Computed values

Formula & Symmetry & Theory & Remark & Formation energy from the elements [eV per atom] \\
\hline
Mn₂NiO₄Rb₂ & #15 & PBE+U & - & -1.6 \\
CoMgO₂ & #8 & GGA-PBE & - & -1.7 \\
AsBiS₆SnTl₂ & #143 & r2SCAN meta-GGA & - & -0.4 \\
Pb6SnTe7 & R-3 & rSCAN & doubtful: it includes the strain energy of another functional's geometry & -0.5 \\